According to AM05, Ta4Mn (P-1) has an electronic DOS in a window of about ±0.4 eV centered on the Fermi energy of 0.840 states/eV per atom.
According to PBEsol, Pb₅SnS₅Te (P3m1) has an electronic DOS in a window of about ±0.4 eV centered on the Fermi energy of 0.088 states/eV per atom.
According to r2SCAN+rVV10, Zr₄Sc₂C₃ (C2/m) has an electronic DOS in a window of about ±0.4 eV centered on the Fermi energy of 0.575 states/eV per atom and an E_mix (ref. Sc₂C and Zr₂C, both R3̄m) of 1.412 meV atom⁻¹.
At the rVV10 level, HfTaSeTe3 (P1) shows an electronic DOS in a window of about ±0.4 eV centered on the Fermi energy of 0.523 states/eV per atom and a largest normal-mode wavenumber at the simulation cell's Brillouin-zone center of 200.9 cm^-1.
According to AM05, PdPtAgGa (I4/mmm) has an electronic DOS in a window of about ±0.4 eV centered on the Fermi energy of 0.275 states/eV per atom.
According to AM05, TaMo2AlB8 (P6/mmm) has an electronic DOS in a window of about ±0.4 eV centered on the Fermi energy of 0.316 states/eV per atom.
At the optB86b-vdW level, ZrTi₄VN₆ (R3) shows an electronic DOS in a window of about ±0.4 eV centered on the Fermi energy of 0.457 states/eV per atom.
At the PBEsol level, CoPt (Pmma) (remark: not the ground state) shows an electronic DOS in a window of about ±0.4 eV centered on the Fermi energy of 1.454 states/eV per atom and a maximum local spin moment of 1.870 μB. As measured, CoPt (CuAuI type, P4/mmm) has an ordered moment of 1.6 μB (for Co, ordered).